[PBE+D3(BJ)] Hf₂N₂IBr, two-dimensional (2D) nanosheet, two monolayers stacked with a 180° twist, iodine above nitrogen (remark: doubtful): ionization energy = 5.34 eV
[PBEsol] WTe₂, two-dimensional (2D) nanosheet, untwisted bilayer, Te facing a hollow of the other layer (remark: doubtful): ionization energy = 4.72 eV
[HSE03] GeBiSbS₄, two-dimensional (2D) nanosheet (remark: doubtful): ionization energy = 6.45 eV
[r²SCAN+D3(BJ)] SnSe₂, two-dimensional (2D) nanosheet, bilayer, parallel stacking, Se over Se: ionization energy = 6.31 eV
[r2SCAN] InS, sheet, two layers, turned 180°, S over a hollow: ionization energy = 6.34 eV
[PBEsol+D3] InTe, two-dimensional (2D) nanosheet, bilayer, one layer rotated by 180°, Te directly above Te: ionization energy = 5.19 eV
[PBE+D3] BeSiCS, two-dimensional (2D) nanosheet, parallel bilayer, S-on-Be stacking (remark: doubtful): ionization energy = 4.89 eV
[rVV10] PbSe, two-dimensional (2D) nanosheet (remark: doubtful): ionization energy = 6.43 eV
[PBE+D3(BJ)] Bi2Se3, sheet: ionization energy = 5.91 eV
[LDA] WS₂, two-dimensional (2D) nanosheet, bilayer, parallel stacking, S over S: ionization energy = 5.82 eV
[r²SCAN+D3(BJ)] SnS₂, two-dimensional (2D) nanosheet, bilayer, one layer rotated by 180°, S directly above S: ionization energy = 7.08 eV
[HSE06@PBE] MoSe₂, two-dimensional (2D) nanosheet, 2L, θ = 180°, Se-over-hollow registry: ionization energy = 5.33 eV
[HSE06] InGaS2, sheet, two layers, parallel, S over In (remark: doubtful): ionization energy = 6.80 eV
[HSE06] CrPCl, two-dimensional (2D) nanosheet, bilayer, one layer rotated by 180°, P directly above P (remark: doubtful): ionization energy = 6.98 eV
[LDA] BiSnSbTe₄, two-dimensional (2D) nanosheet, bilayer, parallel stacking, Te above subsurface Te (remark: doubtful): ionization energy = 5.02 eV
[HSEsol] GaInSeTe, two-dimensional (2D) nanosheet, two monolayers stacked with a 180° twist, tellurium above indium (remark: doubtful): ionization energy = 6.09 eV
[PBEsol] MoTe₂, two-dimensional (2D) nanosheet: ionization energy = 4.03 eV
[PBE+D3(BJ)] MgCl₂, two-dimensional (2D) nanosheet, bilayer, parallel stacking, Cl above subsurface Cl: ionization energy = 8.19 eV
[r2SCAN] SnSb₂Te₄, two-dimensional (2D) nanosheet, bilayer, one layer rotated by 180°, Te directly above Te: ionization energy = 4.90 eV
[LDA] HfSe2, sheet: ionization energy = 5.70 eV
[PBE] WSe₂, two-dimensional (2D) nanosheet: ionization energy = 4.98 eV
[revPBE+D3] SnSSe, two-dimensional (2D) nanosheet, two monolayers stacked with a 180° twist, selenium above sulfur (remark: doubtful): ionization energy = 6.54 eV
[rev-vdW-DF2] WSeTe, sheet, two layers, parallel, Se over W (remark: doubtful): ionization energy = 4.33 eV
[HSEsol] MoS₂, two-dimensional (2D) nanosheet: ionization energy = 6.41 eV